With DFT-PBEsol, we obtain for Ge2ScSbTe5 (Cm) (remark: doubtful: the gap is so narrow that the bands may be inverted) a hole effective mass mh* harmonically averaged over directions of 0.143 m_0.

Calculations on the lithium tantalum niobium oxide Li2TaNbO6 (R-3) (under 3 GPa pressure) with DFT-PBE yield a hole effective mass mh* harmonically averaged over directions of 1.706 m_0.